DFT results

When a free-standing 0.65 nm thick (0001) film of Os (space group P63/mmc) (3 atomic layers, with 7.7 H atoms/nm² adsorbed in an ordered layer on the top face) is calculated with r2SCAN (remark: not checked against measurements), the adsorption energy per H atom (against ½ H2, negative if bound, without zero-point energy) is -0.44 eV.
When a freestanding 1.24-nm-thick (010)-oriented thin film of TiSi2 (space group Fddd, No. 70) (a < b < c setting, 18 layers of atoms, top and bottom cleaved 0.72 Å beyond the next Ti layer to expose Si, top covered with an ordered array of 4.9 H adatoms per nm²) is calculated with PBEsol on rescaled r2SCAN geometries (remark: not checked against measurements), the adsorption energy per H atom (against ½ H2, negative if bound, without zero-point energy) is -0.46 eV.